At the GGA-PBE level, anatase TiO2 (I41/amd) shows a CBM effective mass of 0.60 m0. Experimentally, it has an electron mass of 1 m_e (anatase, single crystal).

At the GGA-PBEsol level, monoclinic caesium hydrogen sulfate (-1.6% strain applied along the [100] axis) shows a CBM effective mass of 0.49 m0.

At the GGA-PBE level, cubic cesium lead trifluoride (#221) shows a CBM effective mass of 0.42 m0.

According to PBE+D3(BJ), 3R-WS2 (R3m) (-2.25% biaxial strain in the (0001) plane) has a CBM effective mass of 0.46 m0.

According to GGA-PBEsol, Li2TaNbO6 (#146) (+2% strain applied along the [0001] axis) has a CBM effective mass of 1.23 m0.

According to PBE+D3(BJ), In2SeS (#187) has a CBM effective mass of 0.10 m0.

At the GGA-PBE level, Sc2AlBN4 (#8) (fixed Ga2AlBN4 cell) shows a CBM effective mass of 1.05 m0.

At the GGA-PBEsol level, Cs2RbGe3I9 (P-3m1) shows a CBM effective mass of 0.10 m0.